First-principles data

Task: estimate the rigid-ion Morse (force field) result for TiSiO4 (I41md) (remark: doubtful: the cell and its end members may not have kept one structure).
Answer: energy of mixing from TiO2 and SiO2 in the P42/mnm structure 55.86 meV/atom